Cs₄CaF₅ (I4/m, tetragonal)
functional: SevenNet-l3i5 (machine-learned potential)
Hill-averaged shear modulus G_H: 6.08 GPa
VRH-averaged elastic modulus E: 16.04 GPa
elastic stiffness constant C11: 22.01 GPa
elastic stiffness constant C12: 8.84 GPa
elastic stiffness constant C13: 10.71 GPa
elastic stiffness constant C33: 30.44 GPa

BaSr₄Nb₄O₁₅ (P3m1, trigonal)
functional: MACE-MPA-0 (machine-learned potential)
remark: doubtful: the cell and its end members may not have kept one structure
energy relative to the composition-weighted average of Ba₅Nb₄O₁₅ and Sr₅Nb₄O₁₅ in their P-3m1 forms: 0.865 meV atom⁻¹

U₂Pt₂In (100) surface (P4₂/mnm, tetragonal), t_film = 11.1 Å
functional: DFT-LDA
remark: doubtful: the cells may differ in a second way, such as a distortion that only some of them made, so their differences needn't come from the stated change
net spin moment: 0.65 μ_B/atom

KGeNO (100) surface (Pca2₁, orthorhombic), t_film = 14.4 Å
functional: HISS+SOC
IP: 6.02 eV

CaIn₂PbCl₆ (R3, rhombohedral), neutral In self-interstitial, relative to the pure elements, supercell of 30 atoms
functional: OFR2
remark: doubtful: it includes the strain energy of another functional's geometry
formation energy E_f: 1.07 eV

BaIr₂B₂ (101) surface (I4/mmm, tetragonal), t_film = 7.4 Å
functional: r2SCAN meta-GGA
work function Φ: 4.23 eV

SrAg2S2 (P-3m1), (0001) surface, 20.7 Å film
functional: HSE06 hybrid DFT
IP: 5.11 eV

TiCoNiCu (110) surface (P4mm, tetragonal), t_film = 4.2 Å
functional: DFT-LDA
remark: doubtful
largest on-site spin moment: 0.000 μ_B

MoNiAs (P-62m, hexagonal)
functional: PBEsol+DMFT
maximum PM-phase persistent d-shell moment: 0.200 μ_B
instantaneous d-shell moment (maximum over sites): 1.794 μ_B
quasiparticle mass enhancement factor m*/m_b: 1.226

ordered Ga₀.₅Al₀.₅P₀.₅Sb₀.₅ (P3m1, trigonal)
functional: MS-PBEl
calculated E_gap (HOMO-LUMO): 0.000 eV

CoI2O6 (P21)
functional: HSE06 hybrid DFT
average volume per atom: 15.2 Å³/atom

Cu2CdSiSe4 (I-42m), N substituting for Se, 1 in 16
functional: r2SCAN meta-GGA
a-axis lattice constant: 5.650 Å
c-axis lattice parameter: 10.83 Å
average distance from the dopant site to its 4 nearest neighbors: 1.955 Å
lattice volume change on a per-atom basis: -3.611 %